DFT results

[optB88-vdW//rev-vdW-DF2] elementary step CNH2* + * → CNH* + H* on tetragonal WSi2(112) with Si termination (remark: not checked against measurements; the surface itself rearranges): energy of reaction with all species adsorbed separately = -0.26 eV
[ωB97M-V//ωB97X-D3(BJ)] fragmentation of gas-phase P(OH)2⁺ to OH⁺ and neutral P(OH) (remark: not checked against measurements): energy change on dissociation at 0 K = 10.11 eV
[r²SCAN+rVV10] a-AlOF, reaction AlI* + 2 F* → Al vacancy + AlF2I(g) at a top Al atom (originally bonded to 4 F and 2 O), in a rebuilt form of the surface, 1.39 nm² cell (remark: not checked against measurements; one site of one small amorphous model): desorption energy of the volatile etch product = 5.59 eV
[ωB97M-V/SMD//B3LYP-D4] oxidation by aqueous peracetic acid (PAA) of the Ge–Ge bond in germanium modeled as a Ge(GeH3)3–GeH3 cluster, 3 further explicit waters, etchant at 1 mol/L, one-step oxidation (remark: this method missed its lab check; the change with temperature is unreliable; B3LYP-D4 and ωB97M-V disagree, so the saddle may be misplaced; probably too high, as this functional overestimates saddles with a long O-O bond; ωB97M-V's barriers for Ge and SiGe are far above those from measured etch rates): ΔG‡ at 80 °C (maximum rise in G from the reactants or any prior minimum) = 159.3 kJ mol⁻¹, log₁₀(k_TST/s⁻¹) per bond (80 °C, [etchant] = 1 M) = -10.7
[ωB97M-V/C-PCM//B3LYP-D4] aqueous cleavage of the Hf-O bond of Hf(OH)3-OZr(OH)3 (a cluster model of doped or mixed HfO2) by H2O2 (keeping its O-O bond), 3 further explicit waters, etchant at 1 mol/L, a path on which the metal first binds the new group (remark: this method missed its lab check; includes the metal's uptake of water; the metal may hold too few waters; forms with a further bridge, which can be much lower, were left out): IM3 free energy (ΔG) measured from the separate reactants at 25 °C with a new group other than water attached to the metal before bond cleavage = -116.3 kJ mol⁻¹, fourth transition-state free energy with respect to infinitely separated reactants (2 hydrogen transfers, 25 °C) = -62.7 kJ mol⁻¹, Gibbs energy of the fourth intermediate relative to the separated reactants (with the bond whole and a new group other than water on the metal, 25 °C) = -60.5 kJ/mol, Gibbs free energy at 25 °C of the fifth transition structure (breaking Hf–O bond) referenced to the infinitely separated reactants = -56.5 kJ mol⁻¹, product-complex free energy at 25 °C, referenced to the free reactants = -84.9 kJ mol⁻¹
[DFT (r2SCAN)] Al-terminated NiAl(100) surface, CsCl structure type, atomically flat and clean, 131 Å² surface cell (remark: not checked against measurements): share of surface-reflected electrons that conserve k∥ = 1, interband reflection fraction for electrons = 0.00
[optB88-vdW on rev-vdW-DF2 geometries] (0001)-oriented α-Al2O3 with a hydroxylated surface (15.3 bridging OH sites/nm²), ordered monolayer of the aminosilane C16H21NSi (O-H* + R-SiMe2(NMe2) → O-SiMe2R* + HNMe2, R = biphenyl-4-yl), 3.41 molecules per nm², 2 per cell (remark: not checked against measurements; includes a rearrangement of the surface): monolayer formation energy per molecule from the uncoated substrate and the vapor (negative values favorable) = -0.24 eV
[DFT (r2SCAN)] a-Ga2O3, Ga atom (bonded to 4 O; 3.14 Å from the defect) at an O vacancy (charge 0; the missing O was bonded to 3 Ga; nearest metals Ga at 1.6 Å, Ga at 1.6 Å, Ga at 3.0 Å, Ga at 3.1 Å and Ga at 3.8 Å) (remark: not checked against measurements; a learned potential made the glass; with the core hole its sign may differ): initial-state Ga 1s core-level shift (CLS) from the mean Ga binding energy in the defect-free film = -0.48 eV, defect-induced initial-state shift in the Ga 1s binding energy of the same atom = -0.39 eV
[r²SCAN+rVV10] tetragonal (P42/nmc) Hf0.5Zr0.5O2 with uncompensated vacancies on 1.56% of the O sites, clamped to the polar phase's (001) plane at 0% biaxial strain, in its own lowest orientation, one quasi-random Hf16Zr16O63 cell (remark: not checked against measurements): mean high-frequency relative permittivity = 5.09
[r²SCAN+rVV10] (2×1) Ge(100) with one hydrogen atom chemisorbed on each atom of the surface dimers, etch step (*Ge)2(*GeH)GeF + H2O(g) → (*Ge)2GeF(OH) + *GeH2 (H2O breaking the Ge-Ge dimer bond), 1.28 nm² cell: Ge-O distance at the transition state (a bond that the reaction forms) = 2.07 Å, Ge-H distance at the transition state (a bond that the reaction forms) = 2.38 Å, oxygen–hydrogen separation in the transition state for the bond that breaks = 1.00 Å, scissile Ge–Ge bond length in the transition-state geometry = 3.25 Å
[hybrid DFT (HSE06)] Bi substituting for Se in free-standing monolayer 1T-PtSe2: upper limit of the stable charge-state range = 1 e, lower limit of the stable charge-state range = -1 e
[PBE0-D3(BJ)//ωB97X-D3(BJ)] the gas-phase dissociative ionization e⁻ + YHEt2 → YEt2 + H⁺ + 2 e⁻ (remark: not checked against measurements): minimum energy thermochemically required for the reaction at 0 K = 16.61 eV